Q: What does r2SCAN+rVV10 give for a surface O atom (bonded to 2 La, and to Hf of the adsorbate; 0.3 Å below the adsorbate-free surface's top heavy atom) beside the adsorbed product of the step O-H* + Hf(NMe2)4 → O-Hf(NMe2)3* + HNMe2 on hydroxylated hexagonal La2O3(0001), with 10.0 OH per nm² (coverage 0.83 per nm²) (remark: one of several forms of this termination; the surface is metastable, as it has a lower form; the product may have lower forms)?
A: The length of the shortest oxygen–lanthanum bond is 2.37 Å, the longest O–La bond is 2.40 Å and the length of the O-Hf bond to the adsorbed species is 2.00 Å.